Computed values

formula & case & functional & remark & result \\
\hline
a shorted capacitor of tetragonal (P4mm) KNbO3 (001) between Rh-ended RhAl(001) electrodes & 16 cation planes thick, ending in NbO2 below and KO above, CsCl-type RhAl strained to fit the film, abrupt single-domain model, polarized toward the top interface, at the interface that the polarization points away from & r²SCAN+rVV10 & not checked against measurements; the electrode is strained by up to 5.6% & density of atomic contacts across the interface between film-side O and electrode-side Rh 12.7 per nm²; minimum d(O–Rh) across the interface (film O, electrode Rh) 2.11 angstrom; average O–Rh contact length (O in the film, Rh in the electrode) 2.11 angstrom; density of atomic contacts across the interface between film-side Nb and electrode-side Rh 25.4 per nm²; minimum d(Nb–Rh) across the interface (film Nb, electrode Rh) 2.95 angstrom; average Nb–Rh contact length (Nb in the film, Rh in the electrode) 2.95 angstrom \\
a shorted capacitor of tetragonal (P4mm) PbZr0.5Ti0.5O3 (001) between Rh(001) electrodes & 17 cation planes thick, ending in PbO, ordered alloy, fcc Rh strained to fit the film, single domain, at the interface that the polarization points away from & r²SCAN+rVV10 & not checked against measurements; the electrode is strained by up to 6.0%; an interface reacted & density of atomic contacts across the interface between film-side O and electrode-side Rh 15.7 per nm²; minimum d(O–Rh) across the interface (film O, electrode Rh) 1.95 angstrom; average O–Rh contact length (O in the film, Rh in the electrode) 2.14 angstrom; density of atomic contacts across the interface between film-side Pb and electrode-side Rh 12.6 per nm²; minimum d(Pb–Rh) across the interface (film Pb, electrode Rh) 3.01 angstrom; average Pb–Rh contact length (Pb in the film, Rh in the electrode) 3.03 angstrom \\